Calculated properties

Compound; Space group; Case; Functional; Remark; Result
monoclinic AlB₃N₄; C2/m; (001) biaxial strain, ε = -0.5%; PBE0@PBE; doubtful: the cell may not be fully relaxed; calculated band gap 4.83 eV
Pb2ZnS2Te; I4mm; at 4.5 GPa; LDA; -; volume 24.9 A^3/atom